Sn-doped cubic BN (F-43m) with 1.56% of the B sites substituted (1.3×10²¹ cm⁻³), neutral dopants in a periodic supercell, undoped r2SCAN lattice parameters, without SOC | TASK on r2SCAN geometries (remark: the same calculation in HSE06 missed its lab check) | calculated change in Eg with doping (host-like valence edge to host-like conduction edge): -0.112 eV
InSb (F-43m) with Be on 6.25% of the In sites (9.0×10²⁰ cm⁻³), periodic array of neutral dopants, at the undoped r2SCAN+rVV10 lattice, no spin-orbit coupling | DFT-r2SCAN (remark: the same calculation in HSE06 missed its lab check) | calculated change in Eg with doping (host-like valence edge to host-like conduction edge): 0.059 eV
beta-Ga2O3 (C2/m) containing 3.2×10²¹ rhenium atoms per cubic centimeter in place of 8.33% of its gallium atoms, neutral impurity under periodic boundary conditions, site surrounded by 6 O, cell held at the undoped r2SCAN lattice, without spin-orbit coupling | HSE06 on r2SCAN geometries (remark: this method missed its lab check; other states lie between the host-like edges) | calculated change in Eg with doping (host-like valence edge to host-like conduction edge): 0.311 eV
nitrogen-doped InSb (F-43m) with a dopant concentration of 9.0×10²⁰ atoms/cm³ (6.25% of the antimony replaced), periodic dopant array, charge state q = 0, cell fixed to the undoped r2SCAN+rVV10 lattice, no SOC | HSE06 on r2SCAN geometries (remark: this method missed its lab check; the doped cell's gap is inverted; the doped cell is a semimetal) | calculated change in Eg with doping (host-like valence edge to host-like conduction edge): -0.728 eV
AlP (F-43m) with Mg on 1.56% of the Al sites (3.8×10²⁰ cm⁻³), periodic array of neutral dopants, at the undoped r2SCAN lattice, no spin-orbit coupling | LAK on r2SCAN geometries (remark: the same calculation in HSE06 missed its lab check) | calculated change in Eg with doping (host-like valence edge to host-like conduction edge): -0.047 eV
GaAlAs2:Si (P-4m2, 12.5% of Al sites, [Si] = 1.4×10²¹ cm⁻³), non-SOC calculation, ordered alloy host at its undoped r2SCAN lattice constants, periodic neutral impurity array | TASK on r2SCAN geometries (remark: the same calculation in HSE06 missed its lab check) | calculated change in Eg with doping (host-like valence edge to host-like conduction edge): -0.044 eV
F-43m phase of AlAs with Si-for-Al substitution at 6.25% of the Al positions (doping level 1.4×10²¹ cm⁻³), neutral dopants in a periodic supercell, undoped r2SCAN lattice parameters, without SOC | HSE06 on r2SCAN geometries (remark: this method missed its lab check) | calculated change in Eg with doping (host-like valence edge to host-like conduction edge): -0.066 eV
Zn2SnO4 (P4122), with 12.5% of Sn replaced by Ti (1.5 × 10^21 cm^-3), neutral dopants in a periodic supercell, undoped r2SCAN lattice parameters, without SOC | TASK on r2SCAN geometries (remark: the same calculation in HSE06 missed its lab check; other states lie between the host-like edges) | calculated change in Eg with doping (host-like valence edge to host-like conduction edge): 0.172 eV
GaP (F-43m) with Si on 6.25% of the P sites (1.5×10²¹ cm⁻³), periodic array of neutral dopants, at the undoped r2SCAN lattice, no spin-orbit coupling | TASK on r2SCAN geometries (remark: the same calculation in HSE06 missed its lab check) | calculated change in Eg with doping (host-like valence edge to host-like conduction edge): -0.221 eV
substitutionally doped 2H-WSe2 (P63/mmc, V on W, site fraction 12.5%, N_V = 2.0×10²¹ cm⁻³), non-SOC calculation, bulk layered phase, ordered array of charge-neutral dopants, undoped lattice constants from r2SCAN+rVV10 | TASK on r2SCAN+rVV10 geometries (remark: the same calculation in HSE06 missed its lab check) | calculated change in Eg with doping (host-like valence edge to host-like conduction edge): -0.169 eV
substitutionally doped 2H-WSe2 (P63/mmc, F on Se, site fraction 6.25%, N_F = 2.0×10²¹ cm⁻³), bulk layered host, neutral dopants in periodic supercell geometry, lattice held at undoped r2SCAN+rVV10 values, site sym. m, w/o SOC | LAK on r2SCAN+rVV10 geometries (remark: not checked against measurements; another form is close in energy, and other methods may prefer it; other states lie between the host-like edges) | calculated change in Eg with doping (host-like valence edge to host-like conduction edge): 0.052 eV
P6_3mc ZnO with a substitutional As_Zn concentration of 5.9×10²⁰ cm⁻³ (1.39% of Zn sites), dopants neutral and periodically arranged, cell fixed at undoped r2SCAN, Wyckoff site symmetry m, no SOC | TASK on r2SCAN geometries (remark: the same calculation in HSE06 missed its lab check; another form is close in energy, and other methods may prefer it) | calculated change in Eg with doping (host-like valence edge to host-like conduction edge): 0.078 eV
tin-doped GaP (F-43m) with a dopant concentration of 7.7×10²⁰ atoms/cm³ (3.12% of the gallium replaced), neutral dopants in a periodic supercell, undoped r2SCAN lattice parameters, without SOC | HSE06 on r2SCAN geometries (remark: this method missed its lab check) | calculated change in Eg with doping (host-like valence edge to host-like conduction edge): -0.053 eV
Si3Ge (P-4m2) doped with boron to 1.9×10²⁰ cm⁻³ (0.521% of the silicon sites), ordered alloy, periodic neutral doping, site next to 4 Si atoms, host r2SCAN lattice (no dopant-induced strain), site symmetry -42m, without spin-orbit coupling | DFT-r2SCAN (remark: the same calculation in HSE06 missed its lab check; another form is close in energy, and other methods may prefer it) | calculated change in Eg with doping (host-like valence edge to host-like conduction edge): -0.018 eV
zirconium-doped 2H-MoS2 (P63/mmc) at a doping level of 7.7×10²⁰ atoms/cm³ (4.17% Mo-site substitution), non-SOC calculation, bulk layered phase, ordered array of charge-neutral dopants, undoped lattice constants from r2SCAN+rVV10 | LAK on r2SCAN+rVV10 geometries (remark: not checked against measurements; its carriers just fill a band of the ordered array, and might be free in a random alloy) | calculated change in Eg with doping (host-like valence edge to host-like conduction edge): -0.088 eV
β-Ga2O3 (C2/m) with S on 1.11% of the O sites (6.3×10²⁰ cm⁻³), periodic array of neutral dopants, site beside 3 Ga (1 of them tetrahedral), at the undoped r2SCAN lattice, no spin-orbit coupling | TASK on r2SCAN geometries (remark: the same calculation in HSE06 missed its lab check; other states lie between the host-like edges) | calculated change in Eg with doping (host-like valence edge to host-like conduction edge): 0.097 eV
hexagonal wurtzite CdS (P6₃mc) containing 2.8×10²⁰ I per cm³ on S sites, 1.39% of them, periodic dopant array, charge state q = 0, cell fixed to the undoped r2SCAN+rVV10 lattice, no SOC | DFT-r2SCAN (remark: the same calculation in HSE06 missed its lab check) | calculated change in Eg with doping (host-like valence edge to host-like conduction edge): -0.001 eV
GaN (P63mc) with In on 6.25% of the Ga sites (2.7×10²¹ cm⁻³), periodic array of neutral dopants, at the undoped r2SCAN lattice, no spin-orbit coupling | HSE06 on r2SCAN geometries (remark: this method missed its lab check) | calculated change in Eg with doping (host-like valence edge to host-like conduction edge): -0.141 eV
tin-doped GaAs (F-43m) with a dopant concentration of 6.9×10²⁰ atoms/cm³ (3.12% of the arsenic replaced), neutral dopants in a periodic supercell, undoped r2SCAN lattice parameters, without SOC | TASK on r2SCAN geometries (remark: the same calculation in HSE06 missed its lab check) | calculated change in Eg with doping (host-like valence edge to host-like conduction edge): -0.198 eV
beta-Ga2O3 (C2/m) containing 1.6×10²¹ manganese atoms per cubic centimeter in place of 4.17% of its gallium atoms, uncharged dopants in a regular array, each next to 6 oxygen atoms, r2SCAN lattice as before doping, mirror-only site symmetry, SOC ignored | HSE06 on r2SCAN geometries (remark: not checked against measurements; another form is close in energy, and other methods may prefer it; other states lie between the host-like edges) | calculated change in Eg with doping (host-like valence edge to host-like conduction edge): 0.105 eV | calculated lowest unoccupied minus highest occupied band energy in the doped supercell over the k-point set: 2.674 eV
anatase TiO2 (I41/amd) with H on 3.12% of the O sites (1.8×10²¹ cm⁻³), periodic array of neutral dopants, at the undoped r2SCAN lattice, no spin-orbit coupling | HSE06 on r2SCAN geometries (remark: this method missed its lab check) | calculated change in Eg with doping (host-like valence edge to host-like conduction edge): 0.027 eV
phosphorus-doped InAs (F-43m) with a dopant concentration of 5.6×10²⁰ atoms/cm³ (3.12% of the arsenic replaced), periodic dopant array, charge state q = 0, cell fixed to the undoped r2SCAN+rVV10 lattice, no SOC | TASK on r2SCAN geometries (remark: the same calculation in HSE06 missed its lab check) | calculated change in Eg with doping (host-like valence edge to host-like conduction edge): 0.014 eV
F-substituted α-Ga2O3 (R-3c) ([F] = 1.3×10²¹ cm⁻³, 2.08% of O sites), neutral dopants in a periodic supercell, undoped r2SCAN lattice parameters, without SOC | DFT-r2SCAN (remark: the same calculation in HSE06 missed its lab check) | calculated change in Eg with doping (host-like valence edge to host-like conduction edge): -0.062 eV
Zn2SnO4 (P4122) doped with Ta on 6.25% of the Sn sites (7.7×10²⁰ cm⁻³), neutral dopants in a periodic supercell, undoped r2SCAN lattice parameters, without SOC | DFT-r2SCAN (remark: the same calculation in HSE06 missed its lab check) | calculated change in Eg with doping (host-like valence edge to host-like conduction edge): 0.068 eV